First-principles data

- cubic CuCsH2 (Fd-3m, cubic): AFQMC on cohesion (against r2SCAN) cohesive energy correction ΔE_coh from AFQMC -0.04 eV atom⁻¹
- rhombohedral SnSrN2 (R-3m, rhombohedral): AFQMC on cohesion (against r2SCAN) cohesive energy correction ΔE_coh from AFQMC 0.04 eV atom⁻¹
- trigonal AlSbSiO6 (P312, trigonal): AFQMC on cohesion (against r2SCAN) cohesive energy correction ΔE_coh from AFQMC -0.01 eV atom⁻¹
- triclinic AgTlF6 (P-1, triclinic): AFQMC on cohesion (against r2SCAN) cohesive energy correction ΔE_coh from AFQMC -0.15 eV atom⁻¹
- cubic antiperovskite Mg3SbN: AFQMC on cohesion (against r2SCAN) cohesive energy correction ΔE_coh from AFQMC 0.02 eV atom⁻¹
- tetragonal Be2CaN2 (I4/mcm, tetragonal): AFQMC on cohesion (against r2SCAN) cohesive energy correction ΔE_coh from AFQMC -0.16 eV atom⁻¹
- CuBr-IV: AFQMC on cohesion (against r2SCAN+rVV10) cohesive energy correction ΔE_coh from AFQMC -0.17 eV atom⁻¹
- rhombohedral RbCsO (R3m, rhombohedral): AFQMC on cohesion (against r2SCAN) cohesive energy correction ΔE_coh from AFQMC 0.02 eV atom⁻¹